Computed values

r2SCAN+rVV10 predicts that Ru3Te5 in P21/c has a crystallographic density Dx of 8.77 g/cm3, an energy above the convex hull of competing phases of 74 meV/atom and a cohesive energy of 4.39 eV per atom.